| formula | space group | theory | remark | mixing enthalpy with respect to P4/mcc Sr2HfZrO6 and P4/mcc Sr2TiZrO6 [meV per atom] |
|---|---|---|---|---|
| tetragonal Sr4HfTiZr2O12 | #83 | B3LYP | doubtful: it includes the strain energy of another functional's geometry | 0.798 |